Calculated properties

At the r²SCAN level, the (120) facet of Na3Ge3TaSi2O14 (space group P1) shows a surface energy σ of 1.19 J m⁻².
At the r2SCAN+rVV10 level, the (001) facet of CdIn39Bi39O (cadmium indium bismuth oxide) (space group Pm) shows a surface energy σ of 0.31 J m⁻².